Calculated properties

Crystal  Symmetry  Theory  Calculated bandgap [eV]
Cu2VO5  Pnnm  HSE06  1.96
PbCu6O8  Fm-3m  r²SCAN+U  0.95
AlSn3Sb3  P63/mmc  r²SCAN+rVV10  0.00
TiIr2O7  Pnna  r²SCAN+rVV10  0.00
In2GaVO6  P-6m2  r2SCAN  0.00
Be13C5N2  P-3m1  HSE06  1.77
defect chalcopyrite ZnGa2S4  I-4  HSE06  3.55
Ca(BH4)2  P42/m  HSE06  6.58
Sc4Ge4NO2F27  P1  HSE06  2.74
Cd3InCr8AsSe3S12  Pm  HSE06  1.34
La8Fe4Ti4SiAs3N12  P4mm  r2SCAN  0.00
MgWMo2Se6  C2/c  r²SCAN+rVV10  0.58